{"formula": "Ti3NbCN3", "sg": "R3m, no. 160", "case": "Mn substituting for Ti (site 1 of 3), sublattice concentration 1/12", "xc": "PBEsol", "lattice parameter a [angstrom]": 3.022, "c lattice constant [angstrom]": 29.62, "average distance from the dopant site to its 6 nearest neighbors [angstrom]": 2.142, "ΔV/V (per-atom volumes) [%]": 0.086}